With rev-vdW-DF2, we obtain for NH2NH_ad on the iridium (211) facet already bearing Cp ligands at a surface density of 1.6 nm⁻² (1.82 nm² of surface per periodic cell) a nearest-neighbour N_ads–Ir_surf distance of 2.00 angstrom, a nitrogen–hydrogen bond length in the adsorbate of 1.03 angstrom and a length of the N–N bond in the adsorbed state of 1.45 angstrom.